Simulation summary

- the gas-phase dissociation TaF3Cl2 → TaF3Cl + Cl: CCSD(T)//ωB97X-D3(BJ) (remark: not checked against measurements) bond dissociation energy at 0 K 4.15 eV
- gas-phase reaction Mn(MeCp)(CO)3 + HF → MnF(CO)3 + MeCpH: transition-state theory on CCSD(T)//PBE0-D3(BJ) (remark: not checked against measurements; the saddle lies below the separated products; a large T1 diagnostic; the barrier from the reactants' complex may be much higher) log10 of the rate per molecule in s⁻¹ under 100 Pa of the co-reactant (200 °C) -17.5, log10 of the rate per molecule in s⁻¹ under 100 Pa of the co-reactant (300 °C) -13.9, log10 of the rate per molecule in s⁻¹ under 100 Pa of the co-reactant (400 °C) -11.4
- single Ru adatom on the Mo(110) surface alloy with 25 at.% Ge in the outermost layer: RPBE (remark: not checked against measurements; the added element's arrangement is assumed) hopping diffusion barrier in the easiest direction 0.661 eV, barrier for exchange with a surface atom 0.422 eV
- Ca adatom on suspended graphene with a 5-7 tilt grain boundary (misorientation angle 21.8°): HSE06+rVV10 on r²SCAN+rVV10 geometries (remark: not checked against measurements) barrier to pass through the sheet from where it lands 10.29 eV
- the gas-phase dissociative ionization e⁻ + TaOF3 → TaF3⁺ + O + 2 e⁻: B2GP-PLYP-D3(BJ)//ωB97X-D3(BJ) (remark: not checked against measurements) thermochemical threshold energy at 0 K 16.27 eV
- low-density a-InGaZnO4 (ρ = 5.24 g/cm³), Ga atom (bonded to 4 O; 3.15 Å from the defect) at an O vacancy holding one H (charge -1; as H on metal; the missing O was bonded to 2 In and 1 Ga; nearest metals Ga at 1.8 Å, In at 2.2 Å, In at 2.5 Å, Ga at 3.2 Å and In at 3.5 Å): LAK on r²SCAN geometries (remark: such values missed their lab check; a learned potential made the glass; metals trap two of the electrons, and in HSE06 such forms are almost never as stable as charge +1; includes a lasting rearrangement of the glass) quadrupole coupling C_Q of ⁷¹Ga -17.1 MHz
- Si at the coincidence interface of Rh(111) with Si-terminated 3C-SiC(111), substitutional at the Rh site under greatest compression, 0.75 nm² per solute, 4:3 supercell matching, rotation 30°, in-plane strain in SiC of 0.7% and 0.7%: DFT (r2SCAN) (remark: not checked against measurements; an idealized interface, with no sites tried inside the SiC) segregation energy from a substitutional site in bulk Rh (negative if bound) -0.07 eV
- adsorbed MoCl5 on clean Cu2O(111), coverage 0.81 per nm², reacted: split into MoOCl3 (with O from the surface, on Cu and O) and 2 × Cl (on Cu), 2 Mo-Cl bonds opened: HSE06-D3//r²SCAN+rVV10 (remark: not checked against measurements; the surface is metastable, as it has a lower form; other products may be lower) reactive adsorption energy from the gas (negative if exothermic) -5.11 eV